DFT results

Crystal & Space group & System & Functional & Remark & Result \\
\hline
substitutional Al on an Ga site near the amorphous Al2O3/amorphous InGaZnO4 interface & - & d = 2.2 Å from interface 1 into a-InGaZnO4, local coordination 5 × O & TASK & one site in one model; a metastable level in HSE06; includes a wider rearrangement of the stack; involves a charge at which the stack's own anions bond to each other; the same calculation in HSE06 missed its lab check & Et − Ev (+2/+1), a-InGaZnO4 0.99 eV \\
NiSi (nickel monosilicide) & No. 62 & Nb in solid solution, rich limits from the elemental reference phases or the onset of spontaneous vacancy formation, neglecting secondary compound phases & r²SCAN & not checked against measurements; this route is in doubt & Q_int (equilibrium, Ni-rich, from the most stable site) 4.09 eV; Q_int (equilibrium, Si-rich, from the most stable site) 4.00 eV \\
beta-silicon nitride & - & complex of Ge incorporated on the Si sublattice and B incorporated on the Si sublattice, charge 0, spin 1/2, about Cs symmetry, nucleus: Si with 4 N at 1.70 to 1.81 Å, 1.81 Å from the atom with the most spin & HSE06 & - & Voronoi spin population of the atom 0.002 electrons; local s-channel spin population (PAW-sphere projection) -0.003 electrons; site-projected net spin of p character (PAW sphere) -0.007 electrons; d-projected spin magnetization within the atom's PAW sphere 0.005 electrons \\
Ru(0001) with a quarter monolayer of atomic oxygen adsorbed at hcp hollows in a (2×2) arrangement & - & surface O atom (bonded to 3 Ru, and to Nb of the adsorbate; 0.1 Å above the adsorbate-free surface's top heavy atom) beside intact adsorbed NbCl5, coverage = 0.99/nm2 & r2SCAN ΔSCF on r2SCAN+rVV10 geometries & its lab check passed, but had no case like this & O 1s core-level binding energy relative to EF (calibrated against one experimental peak) 530.92 eV \\
Mo(110)-(2×1)-O with O in threefold hollows at half-monolayer coverage & - & band of the Mo-N stretch of NH2 bonded to Mo and N (mixed with the skeletal bend at NH bonded to two Mo and N; one mode per cell) at the reacting site after the step N2H4 → NHNH2* + H* (N2H4 dissociates at a bond to H), cell covering 1.1 square nanometres & rev-vdW-DF2 & such values missed their lab check in r2SCAN+rVV10; the product may have lower forms & harmonic normal-mode frequency 400 cm⁻¹ \\
In-Ga-O in the amorphous phase (In:Ga at. ratio 2:1) & - & In atom (bonded to 5 O; 3.86 Å from the defect) at an O vacancy (charge 0; the missing O was bonded to 4 In; nearest metals In at 1.8 Å, In at 2.1 Å, In at 2.3 Å, In at 2.7 Å and Ga at 3.7 Å) & r²SCAN & not checked against measurements; a learned potential made the glass; with the core hole its sign may differ & initial-state In 1s core-level shift (CLS) from the mean In binding energy in the defect-free film -0.06 eV; initial-state In 1s core-level shift (CLS) from the same atom's binding energy in the pristine structure -0.17 eV \\
wurtzite zinc(II) oxide & - & Cu incorporated on the Zn sublattice, defect charge +1, spin moment 2 μB, concentration 1·10²⁰ cm⁻³, neglecting scattering by free electrons and holes & PBEsol (partly with r2SCAN force constants) + T-matrix and Boltzmann transport & the same calculation in r2SCAN missed its lab check on dopants that give free carriers; the defect's scattering is probably a little low; leaves out scattering by the defect's spin or reorientation; the change in the bonds probably reaches beyond the atoms calculated; from a small supercell, whose images affect the defect strongly; sensitive to a small gap between the defect's levels & phonon thermal conductivity normal to the c-axis at 300 K 34.3 W/(m·K); c-axis lattice thermal conductivity κL at 300 K 40.4 W/(m·K) \\
amorphous Ga-Zn oxide (Ga:Zn = 2:1) & - & Ga atom (with a share of the trapped electrons; neighbours O at 1.90, 1.92 and 1.93 Å; nearest metal Ga at 2.42 Å; 1.61 Å from the defect) at an O vacancy with one H 3.6 Å away (charge -1; as H on metal; the missing O was bonded to 2 Ga and 1 Zn; the metals nearest to the vacant site are Ga at 1.5 Å, Ga at 1.6 Å, Zn at 2.1 Å, Ga at 3.2 Å and Ga at 3.2 Å) & LAK on r2SCAN geometries & such values missed their lab check; a learned potential made the glass; metals trap two of the electrons; includes a lasting rearrangement of the glass & ⁷¹Ga quadrupolar coupling constant C_Q -25.3 MHz; asymmetry ηQ of the quadrupole coupling tensor 0.48 \\
a 2-atom Mg cluster on bare θ-TaN(0001), ending in Ta & - & lowest form found, unreacted with the surface & r2SCAN+rVV10 & this method missed its lab check; the program warned about an electronic state; the slab's magnetism may be an artefact & average adatom–adatom binding energy per atom of the cluster, isolated-adatom reference (positive = attractive) -0.12 eV; binding energy of one atom to the rest of the adsorbed cluster, relative to an isolated adatom (positive if bound) -0.23 eV; formation energy per atom with respect to bulk metal -0.71 eV; E_bind per atom, free-atom reference (positive = stable) 2.52 eV \\
Ga-Zn-O in the amorphous phase (Ga:Zn at. ratio 1:1) & - & Ga atom (bonded to 4 O; to 5 O without the defect; 2.12 Å from the defect) at an O vacancy (charge +2; the missing O was bonded to 1 Ga and 3 Zn; nearest metals Ga at 2.1 Å, Zn at 2.2 Å, Zn at 2.3 Å, Zn at 2.4 Å and Zn at 3.7 Å) & r²SCAN & not checked against measurements; a learned potential made the glass; without the cell's charged background, about 0.2 eV higher per unit of positive charge; with the core hole its sign may differ & initial-state Ga 1s core-level shift (CLS) from the mean Ga binding energy in the defect-free film 0.49 eV; initial-state Ga 1s core-level shift (CLS) from the same atom's binding energy in the pristine structure 0.78 eV \\
a shorted capacitor of polar (Pca21) Hf0.5Zr0.5O2 (111) between Ir(111) electrodes & - & 6 cation planes thick, ordered alloy, fcc Ir strained to fit the film, abrupt single-domain model, polarization counted from cubic fluorite, polarized from bottom to top, with one O vacancy just above cation plane 5 from the bottom (by its place in the cubic fluorite), on a site that is threefold in the bulk, one per 45 Å², neutral cell & r2SCAN+rVV10 & not checked against measurements; the vacancy moved to another sort of site, and these values are for that one & distance from the vacancy to the nearest Zr atom after relaxation 2.35 Å; distance from the vacancy to the nearest O atom after relaxation 2.16 Å; distance from the vacancy to the nearest Ir atom after relaxation 2.24 Å; distance from the vacancy to the nearest Hf atom after relaxation 2.03 Å \\
4H-SiC(0001):H (1 H per top Si) & - & etch step (*C)3Si(OH) + H2O(g) → (*C)2Si(OH)2 + *CH (H2O breaking the Si-C back bond), computational cell spanning 0.98 nm² in the surface plane & r2SCAN+rVV10 & on the hexagonally stacked one of this polytype's two terraces & outward dipole moment of the cell with the products adsorbed, relative to the unreacted surface 0.07 e Å \\
Si2N2O (disilicon dinitride oxide) & No. 36 & (110) face, sinoite, lattice a > b > c, 18.7 Å thick slab, 1×1 relaxation cell, cleavage between atomic layers spaced 1.47 Å, both faces N-terminated, Si at a depth of 0.41 Å below the outermost atom & r²SCAN & - & z − z_bulk (z along the outward surface normal) -0.39 Å; lateral displacement relative to the bulk-terminated position 0.20 Å; net Bader charge 3.02 e; minimum Si-O distance 1.596 Å \\
α-cristobalite SiO2(101) with 4.9 OCH3 per nm² & - & etch step (*O)3Si(OCH3) + HF(g) + NH3(g) → (*O)2SiF(OCH3) + *OH + NH3(g) (HF breaking the Si-O back bond, with NH3 as the proton's relay), 1.63 nm² cell & r2SCAN+rVV10 & this method missed its lab check on barriers; a better way to the gas may need less & effective barrier (largest energy rise from an earlier to a later state along the pathway, including desorption) 1.45 eV \\
dissociation of adsorbed (CH3)3CN into adsorbed CH3C(CH2)(CH3)N and H on N-covered, Si-terminated tetragonal MoSi2(112) (7.3 N nm⁻²) & - & 1.24 nm² of surface per periodic cell & rev-vdW-DF2 & the layer has a lower arrangement that the search missed; the surface itself rearranges; may include a further rebuilding of the surface & ZPE correction to Ea,fwd -0.16 eV \\
a 4-atom Mn cluster on bare ZrN(100) & - & lowest form found, unreacted with the surface & RPBE & the same calculation in r2SCAN+rVV10 missed its lab check; the program warned about an electronic state & binding energy of one atom to the rest of the adsorbed cluster, relative to an isolated adatom (positive if bound) 1.07 eV \\